First-principles data

[PET-OMat-S (machine-learned potential)] orthorhombic ZrTi3Si4 (space group Pmm2): wavenumber of the lowest-lying optical phonon at the Brillouin zone centre (negative if imaginary) = 60.87 1/cm
[SevenNet-l3i5 (machine-learned potential)] hexagonal HgBiO2 (space group P63/mmc): wavenumber of the lowest-lying optical phonon at the Brillouin zone centre (negative if imaginary) = -151.2 1/cm
[DFT (PBEsol)] Mg2SSe (space group P-4m2), -1% biaxial strain in the (001) plane: wavenumber of the lowest-lying optical phonon at the Brillouin zone centre (negative if imaginary) = 93.66 1/cm, direction-averaged optical dielectric constant = 4.465, isotropically averaged refractive index n(λ → ∞) = 2.113, birefringence (n_e − n_o) = 0.005
[Tersoff (force field)] orthorhombic GeSi5 (space group Imm2), uniaxially strained by +2% along [001]: wavenumber of the lowest-lying optical phonon at the Brillouin zone centre (negative if imaginary) = 170.0 1/cm
[MACE-MPA-0 (machine-learned potential)] rhombohedral MgAl2ZrO6 (space group R32): wavenumber of the lowest-lying optical phonon at the Brillouin zone centre (negative if imaginary) = -203.5 1/cm
[SevenNet-l3i5 (machine-learned potential)] 3C-silicon carbide (space group F-43m), uniaxially strained by -1.5% along [110]: wavenumber of the lowest-lying optical phonon at the Brillouin zone centre (negative if imaginary) = 697.4 1/cm
[LAK] wurtzite indium(III) nitride (space group P63mc), uniaxially strained by -1.5% along [0001]: wavenumber of the lowest-lying optical phonon at the Brillouin zone centre (negative if imaginary) = 78.50 1/cm
[MACE-MPA-0 (machine-learned potential)] RuRhCo2 (space group P2/m): wavenumber of the lowest-lying optical phonon at the Brillouin zone centre (negative if imaginary) = -78.11 1/cm
[PET-OMAD-S (machine-learned potential)] ZrSi7C8 (space group Pm): wavenumber of the lowest-lying optical phonon at the Brillouin zone centre (negative if imaginary) = 107.2 1/cm
[PET-OMat-S (machine-learned potential)] rhombohedral Ni3Cu3Al2 (space group R-3m): wavenumber of the lowest-lying optical phonon at the Brillouin zone centre (negative if imaginary) = 98.23 1/cm
[GFN1-xTB (tight binding)] MoSSe, two-dimensional crystal: wavenumber of the lowest-lying optical phonon at the Brillouin zone centre (negative if imaginary) = 175.0 1/cm
[GFN1-xTB (tight binding)] hexagonal WS2 (tungsten disulphide) (space group P63/mmc): wavenumber of the lowest-lying optical phonon at the Brillouin zone centre (negative if imaginary) = 23.71 1/cm
[PET-OMat-S (machine-learned potential)] cubic TiCoAl2 (space group Fm-3m): wavenumber of the lowest-lying optical phonon at the Brillouin zone centre (negative if imaginary) = 116.8 1/cm
[SevenNet-l3i5 (machine-learned potential)] orthorhombic Pb3Ge5 (space group C222): wavenumber of the lowest-lying optical phonon at the Brillouin zone centre (negative if imaginary) = -26.11 1/cm
[SevenNet-0 (machine-learned potential)] monoclinic SnSi3O8 (space group C2): wavenumber of the lowest-lying optical phonon at the Brillouin zone centre (negative if imaginary) = 67.21 1/cm
[MACE-MPA-0 (machine-learned potential)] monoclinic B4P2AsSb (space group Cm): wavenumber of the lowest-lying optical phonon at the Brillouin zone centre (negative if imaginary) = 109.9 1/cm
[PET-OMAD-S (machine-learned potential)] orthorhombic InSbAlAs3 (space group Imm2): wavenumber of the lowest-lying optical phonon at the Brillouin zone centre (negative if imaginary) = -29.77 1/cm
[PET-MAD-S 1.6 (machine-learned potential)] trigonal HfZrTiN3 (space group P3m1): wavenumber of the lowest-lying optical phonon at the Brillouin zone centre (negative if imaginary) = 115.3 1/cm
[PET-OMat-S (machine-learned potential)] cubic Fe2ZrO4 (space group Fd-3m): wavenumber of the lowest-lying optical phonon at the Brillouin zone centre (negative if imaginary) = 132.3 1/cm
[DFT (LDA)] trigonal In2GaP2Bi (space group P3m1): wavenumber of the lowest-lying optical phonon at the Brillouin zone centre (negative if imaginary) = 35.74 1/cm
[rSCAN] C, sheet, -1% uniaxial strain in its plane, at right angles to a shortest lattice vector: wavenumber of the lowest-lying optical phonon at the Brillouin zone centre (negative if imaginary) = 897.6 1/cm
[GFN1-xTB (tight binding)] hexagonal gallium(III) nitride: wavenumber of the lowest-lying optical phonon at the Brillouin zone centre (negative if imaginary) = 97.11 1/cm
[MACE-MPA-0+D3(BJ) (machine-learned potential)] trigonal LaGaTe3 (space group P3m1) (remark: doubtful: it relaxed to a cell whose proportions differ from the given one's by over 8%): wavenumber of the lowest-lying optical phonon at the Brillouin zone centre (negative if imaginary) = 39.20 1/cm
[PET-MAD-S 1.6 (machine-learned potential)] monoclinic Ta4VCN4 (space group Cm): wavenumber of the lowest-lying optical phonon at the Brillouin zone centre (negative if imaginary) = 148.2 1/cm
[DFT (PBE)] marcasite-type RuAs2 (space group Pnnm), -0.75% uniaxial strain along [010]: wavenumber of the lowest-lying optical phonon at the Brillouin zone centre (negative if imaginary) = 124.7 1/cm
[DFT (PBE)] orthorhombic Li2GeO3 (lithium metagermanate) (space group Cmc21): wavenumber of the lowest-lying optical phonon at the Brillouin zone centre (negative if imaginary) = 150.1 1/cm
[DFT (LDA)] 1T-hafnium disulphide (space group P-3m1): wavenumber of the lowest-lying optical phonon at the Brillouin zone centre (negative if imaginary) = 153.8 1/cm
[CHGNet 0.3.0 (machine-learned potential)] Hf2Ag (space group I4/mmm) (remark: doubtful: it relaxed to a cell whose proportions differ from the given one's by over 8%): wavenumber of the lowest-lying optical phonon at the Brillouin zone centre (negative if imaginary) = 73.23 1/cm
[DFT (LDA)] tetragonal Ba2ZrSnO6 (space group P4/mmm): wavenumber of the lowest-lying optical phonon at the Brillouin zone centre (negative if imaginary) = 94.40 1/cm
[PET-MAD-S 1.6+D3(BJ) (machine-learned potential)] Sb2SeTe2, two-dimensional crystal, biaxial in-plane strain ε = +0.5%: wavenumber of the lowest-lying optical phonon at the Brillouin zone centre (negative if imaginary) = 53.12 1/cm
[PET-OMat-S (machine-learned potential)] GeSe, sheet, -3% biaxial strain in its plane (remark: doubtful: it relaxed to a cell whose proportions differ from the given one's by over 8%): wavenumber of the lowest-lying optical phonon at the Brillouin zone centre (negative if imaginary) = 70.56 1/cm
[MACE-MPA-0 (machine-learned potential)] La2FeZrS6 (space group Fm-3m): wavenumber of the lowest-lying optical phonon at the Brillouin zone centre (negative if imaginary) = -166.2 1/cm